Within DFT-HSE06, a carbon interstitial (C_i) in germanium-I (at the measured lattice, charge +1, spin 1/2, about C2v symmetry, nucleus: Ge with 4 Ge at 2.43 to 2.45 Å, 3.44 Å from the atom with the most spin, mean of 4 alike) (remark: the isotropic part lacks core polarization) is found to have a principal HFCC A(⁷³Ge), smallest in magnitude of -10.1 MHz, an intermediate-magnitude principal value of the ⁷³Ge hyperfine tensor of -10.4 MHz and a ⁷³Ge principal hyperfine coupling constant (largest in magnitude) of -15.3 MHz.